CaSn3Se4 [Pm-3m] was studied in hybrid DFT (HSE06) (remark: doubtful), where its ΔH_mix relative to SnSe (Fm3̄m) and CaSe (Fm3̄m) equals 0.011 meV per atom.
CaSnSe₂ [P4/mmm] was studied in DFT-LDA (remark: doubtful), where its ΔH_mix relative to SnSe (Fm3̄m) and CaSe (Fm3̄m) equals -2.875 meV per atom.
Within DFT (r2SCAN), Ca₃SnSe₄ [Pm3̄m] (remark: doubtful) is found to have a ΔH_mix relative to SnSe (Fm3̄m) and CaSe (Fm3̄m) of -2.964 meV per atom.